DFT results

Formula	Symmetry	Theory	Remark	Heat of formation [eV/atom]
SnZrSiO6	P2	SevenNet-l3i5 (machine-learned potential)	-	-2.4
ordered GaP0.5Sb0.5	P-4m2	PBE+rVV10L	doubtful: it includes the strain energy of another functional's geometry	-0.2
FePtGe2	P21	r²SCAN	doubtful: it includes the strain energy of another functional's geometry	-0.1
Co2Cd2N	Cmmm	PBE	not the ground state	0.4